formula	case	method	reaction entropy change ΔS at 298 K and a pressure of 1 bar [J/(mol K)]	ZPE contribution to the enthalpy of reaction [kJ mol⁻¹]
Rh(acac)(CO) + HBr → RhH(acac)Br(CO) (gas-phase oxidative addition)	acac: acetylacetonate	ωB97X-D3(BJ)	-146.6	9.4
gas-phase reaction of SnCl4 with Al(N(CH3)2)3 giving Sn(N(CH3)2)Cl3 and Al(N(CH3)2)2Cl by ligand exchange	-	ωB97X-D3(BJ)	34.1	0.8
vapor-phase ligand metathesis of SiBr4 with SiH2Cl2 giving SiHBr3 and SiHBrCl2	-	ωB97X-D3(BJ)	21.3	1.5
the gas-phase ligand exchange TiH2F2 + SiH4 → TiH3F + SiH3F	-	ωB97X-D3(BJ)	8.5	-2.1